We ran r2SCAN+rVV10 on Si dangling bond back-bonded to two N and one O near the Si₄O₅N₂/Si(001) interface (4.1 Å into the amorphous Si4O5N2 from interface 1, total charge 0, reaction: Si-H + HCl → Si-Cl + H2) (remark: one path at one site in one model; not checked against measurements) and found that its forward barrier is 0.64 eV, its reverse barrier is 0.64 eV and its reaction energy (final less initial state) is -0.01 eV. We ran RPBE on an N dangling bond with three Ga back bonds close to the interface of Al₂SiO₅ on (0001) GaN (1.0 Å into the GaN from interface 2, the N face, (000-1), of GaN against Al2SiO5, total charge 0, reaction: N-H → bare N + H on a nearby anion) (remark: one path at one site in one model; not checked against measurements) and found that its forward barrier is 1.79 eV. We ran r2SCAN+rVV10 on a near-interfacial dangling bond on a C atom that replaces a top-layer Si and bonds to three other C atoms in SiO₂-covered polar-face 4H-SiC (model 4) (0.9 Å into the 4H-SiC from interface 1, the Si face, (0001), of 4H-SiC against SiO2, total charge 0, reaction: C-Cl + H2O → C-OH + HCl) (remark: one path at one site in one model; an end point may not be fully relaxed; the path dips below its start; not checked against measurements) and found that its forward barrier is 2.22 eV and its reaction energy (final less initial state) is 0.14 eV. We ran HSE06+D3(BJ) on V_O near the interface of amorphous Al₂O₃ deposited on monolayer WSe₂ (2.1 Å into the amorphous Al2O3 from interface 1, total charge +1, reaction: H in the O vacancy → the vacancy + H on a nearby anion) (remark: one path at one site in one model; may include a change elsewhere in the stack; the reactants have a lower arrangement; not checked against measurements) and found that its forward barrier is 2.30 eV and its reaction energy (final less initial state) is 2.24 eV.